[GGA-PBEsol] ordered Mg0.25Hg0.5Zn0.25Te (P-4m2, tetragonal): calculated band gap = 0.33 eV
[r²SCAN] Pt2NiCu3 (C2/m), (100) surface, 7.8 Å film: calculated band gap = 0.00 eV
[r²SCAN+D3(BJ)-ATM] KInGe2O6 (C2/c, monoclinic), substitutional S impurity at the O site (site 2 of 3), 1 in 24: ΔE_sub = 3.10 eV
[GGA-PBEsol] TiAuIn2 (P4/mmm, tetragonal), substitutional Ga impurity at the In site, 1 in 16: ΔE_sub = -0.22 eV
[r²SCAN] RuCu3Ni5 (Imm2, orthorhombic): net magnetization = 0.57 Bohr magnetons per atom
[r²SCAN+rVV10] SrBiAs (Cmcm, orthorhombic), neutral Bi vacancy, 30-atom cell, from the pure elements (remark: doubtful: the cells may differ in a second way, such as a distortion that only some of them made, so their differences needn't come from the stated change): defect formation energy = 0.77 eV
[PET-OMat-S (machine-learned potential)] Co7Cu2Ag (Amm2, orthorhombic): polycrystalline shear wave velocity = 2.489 km s⁻¹, Debye temperature from elastic constants = 365.5 K
[GGA-PBEsol] SnGe5Si8 (Cm, monoclinic), neutral Si vacancy (site 4 of 8), 42-atom cell (remark: doubtful): net spin magnetic moment per cell = 0.333 μ_B, max. atomic spin moment ms = 0.040 μ_B
[GGA-PBEsol] Ni3Ge (P63/mmc, hexagonal), neutral Ni vacancy, 24-atom cell: average DOS within approximately ±0.4 eV of the Fermi level = 0.842 states/eV per atom
[r²SCAN] PtAgO2 (001) surface (P2/m, monoclinic), 19.5 Å film: mean nearest-neighbour distance = 2.045 Å, geometric slab thickness excluding atomic radii = 17.97 Å, smallest interatomic separation = 1.987 Å
[r²SCAN] KSrRhH6 (F-43m, cubic), substitutional Pt impurity at the Rh site, 1 in 8 (remark: doubtful: the moment doesn't fit the electron count, so bands are partly filled on this k-mesh): net spin magnetic moment per cell = 0.778 μ_B, max. atomic spin moment ms = 0.060 μ_B
[r²SCAN] Y4S3O4 (Amm2, orthorhombic), substitutional As impurity at the O site (site 2 of 3), 1 in 12: ΔE_sub = 8.56 eV